| compound | symmetry | theory | N(E) within ~0.2 eV of E_F [states/eV per atom] |
|---|---|---|---|
| ordered Ta₀.₅Nb₀.₅V₂ | F-43m, cubic | WC | 1.520 |